DFT results

DFT-PBEsol run on rhombohedral InGa6Sb5As2 (R3m) finished: density of states N(E) averaged over approximately EF ± 0.4 eV = 0.052 states/eV per atom
DFT (r2SCAN) run on NiWSe4 (P2/c) finished: density of states N(E) averaged over approximately EF ± 0.4 eV = 0.626 states/eV per atom